DFT results

## Mg-Au-Sn compound Mg₈AuSn₂ (Immm)
r2SCAN meta-GGA results
Au 5d projected DOS at the Fermi level (states/eV per Au atom): 0.032
Sn 5s projected DOS at the Fermi level (states/eV per Sn atom): 0.025
Sn 5p projected DOS at the Fermi level (states/eV per Sn atom): 0.28